Simulation summary

* rhombohedral SiCl3 (R-3, rhombohedral): r2SCAN+D3(BJ) C33 21.21 GPa, C44 2.43 GPa, ν (Hill average) 0.259
* triclinic C18H10Cl2O2S2 (P-1, triclinic), -3.6% [100] uniaxial strain: r2SCAN+D3(BJ) (remark: without LO-TO splitting) top zone-centre optical mode 3214 cm^-1
* monoclinic ZnCu2SiS2Te2 (C2, monoclinic): PET-MAD-S 1.6 (machine-learned potential) cell volume per atom 21.9 Å^3/atom
* monoclinic InHf2Te4 (P2/m, monoclinic), ε = +3% along [010], all other strain components zero: SCAN+rVV10 near-Fermi-level density of states (DOS, window half-width ≈ 0.2 eV) 0.424 states/eV per atom
* monoclinic HfTi2S4Se2 (Cm, monoclinic), under an applied pressure of 8 GPa: LDA cell volume per atom 17.3 Å^3/atom
* monoclinic Ni2PtCoSi4 (Pm, monoclinic): PET-OMat-S (machine-learned potential) min. optical phonon freq. at Γ (imag. as negative) 110.5 cm^-1
* rhombohedral AlGa2Ni4Lu (R-3m, rhombohedral): r²SCAN calculated electronic band gap 0.00 eV
* tetragonal Pb2TiSrO6 (P4mm, tetragonal): MACE-MPA-0 (machine-learned potential) (remark: doubtful: it relaxed to a cell whose proportions differ from the given one's by over 8%; without LO-TO splitting) top zone-centre optical mode 819 cm^-1
* orthorhombic Hg2ZnMgSeTe3 (Amm2, orthorhombic): GGA-PBEsol cell volume per atom 30.8 Å^3/atom
* rhombohedral ZnCuRuSr (R3m, rhombohedral): r²SCAN K0 69 GPa
* HfRhPb (Pnma), on the lattice of HfRhGe: HSE calculated electronic band gap 0.00 eV
* rutile-type PdF2 (P42/mnm, tetragonal): WC min. optical phonon freq. at Γ (imag. as negative) 60.92 cm^-1